Simulation summary

| formula | system | functional | remark | thermodynamic energy threshold E_thr at 0 K [eV] |
|---|---|---|---|---|
| gas-phase dissociative electron attachment e⁻ + mmp → Me2CO + CH2OMe⁻ (rearranged) | parent molecule: 1-methoxy-2-methyl-2-propoxyl radical | PBE0-D3(BJ)//ωB97X-D3(BJ) | not checked against measurements | -1.66 |
| gas-phase dissociative ionization e⁻ + NEtMe2 → CH2NMe2 + CH3⁺ + 2 e⁻ | parent molecule: ethyldimethylamine | PBE0-D3(BJ)//ωB97X-D3(BJ) | - | 13.28 |
| gas-phase dissociative ionization e⁻ + MgH(OMe) → MgH⁺ + OCH3 + 2 e⁻ | - | ωB97M-V//ωB97X-D3(BJ) | not checked against measurements | 11.01 |
| gas-phase ion-pair formation e⁻ + Fe(CO)4(SMe2) → Fe(CO)4⁻ + Me2S⁺ + e⁻ | - | B2GP-PLYP-D3(BJ)//ωB97X-D3(BJ) | not checked against measurements; the double hybrid and the other functionals disagree; spin-contaminated | 9.27 |